DFT results

formula, space group, system, method, remark, N(E) within ~0.4 eV of E_F [states/eV per atom]
LaRuGe3, I4mm, "neutral vacancy on the La sublattice, simulation box of 25 atoms", N12, -, 0.526
NaCl-type cadmium(II) selenide, -, -, GGA-PBEsol, "doubtful: the average over energy may be far from the value at the Fermi level itself, and can even change the other way", 0.340
Ba2PtInO6, Fm-3m, "substitutional C on the O site, sublattice concentration 1/24", r²SCAN+D3(BJ)-ATM, -, 0.455
MoCu3Se4, P-43m, "substitutional S on the Se site, sublattice concentration 1/16", BEEF-vdW, -, 0.758
TiPtCu4, F-43m, "substitutional Ta on the Ti site, sublattice concentration 1/4", HSE, -, 0.302
Ti3TaGe2Si6, C222, "neutral vacancy on the Ge sublattice, simulation box of 24 atoms", r²SCAN+SOC, -, 0.406
La2AgSi3, Fmmm, "substitutional Y on the La site (next to 4 Ag and 8 Si), sublattice concentration 1/8", AM05, -, 0.405
Hf3Ti2C5, C2/m, -, HSE, -, 0.102
Pt2Se3Te, P2/m, "substitutional As on the Te site, sublattice concentration 1/4", rVV10, -, 0.297
LaRhSn5, P4/mmm, "neutral Sn vacancy (12-fold site), 28-atom cell", HSE, -, 0.387
Sn4Sb2TeSe, Fmm2, -, OFR2, -, 0.440
Ir3Ni4, I4/mmm, "substitutional Pt on the Ir site (next to 8 Ir and 4 Ni), sublattice concentration 1/15", r²SCAN+rVV10, -, 1.409
Sc2Pd2Ag, P4/mbm, "Zn substituting for Pd, 1 in 12", GGA-PBEsol, -, 0.684
Zr4GaC3, P63/mmc, "neutral vacancy on the C sublattice (site 1 of 2), simulation box of 48 atoms", GGA-PBEsol, -, 0.298
In3GaS4Te2, Cm, "substitutional As on the S site (site 4 of 4), sublattice concentration 1/12", HSEsol, -, 0.136
Ti5Se8, C2/m, "substitutional Br on the Se site (site 3 of 3), sublattice concentration 1/16", HSE, "doubtful: the k-mesh, or the interpolation on it, may be too coarse", 0.400